Calculated properties

gaseous SbF2⁻, singlet, anion of: antimony difluoride by ωB97X-D3(BJ) → distance from the antimony centre to a ligand fluorine atom 1.989 Å, F–Sb–F angle 94 deg